ZnHgS₂ (#33) by r2SCAN meta-GGA (remark: signs depend on the cell's orientation) => second-harmonic generation coefficient d33 -37.8 pm/V, second-harmonic generation coefficient d32 20.8 pm/V, second-harmonic generation coefficient d31 14.1 pm/V
ScNaAs₂O₇ (#5) by r2SCAN meta-GGA (remark: signs depend on the cell's orientation) => second-harmonic generation coefficient d22 1.79 pm/V, second-harmonic generation coefficient d14 0.89 pm/V, second-harmonic generation coefficient d23 -0.72 pm/V, second-harmonic generation coefficient d16 0.08 pm/V